DFT results

HSE06 ΔSCF on r²SCAN+rVV10 geometries predicts that a surface Hf atom (bonded to 5 O, and to O of the adsorbate; 0.8 Å below the adsorbate-free surface's top heavy atom) beside reacted O3 (split into O2 (on Hf) and O (on Hf and O)) on pristine monoclinic HfO2(001) (adsorbed at a surface density of 0.95 × 10¹⁴ per cm²) (remark: its lab check passed, but had no case like this; the surface is metastable, as it has a lower form; its calibration, in a metal, may not carry over; other products may be lower; less sure for a transition metal in a compound) has a core-level Hf 4f7/2 binding energy (from the vacuum level of the adsorbate-free surface, calibrated to one measured line) of 22.08 eV.
r²SCAN ΔSCF on r²SCAN+rVV10 geometries gives a Hf atom (bonded to 4 F, and to 2 O of the surface) of intact adsorbed HfF4 on a-SiO2 (4.1 OH/nm²) (adsorbed at a surface density of 0.69 × 10¹⁴ per cm²) (remark: its lab check passed, but had no case like this; one small patch, and a learned potential made the glass; the surface is metastable, as it has a lower form; its calibration, in a metal, may not carry over; less sure for a transition metal in a compound) a core-level Hf 4f7/2 binding energy (from the vacuum level of the adsorbate-free surface, calibrated to one measured line) of 23.27 eV.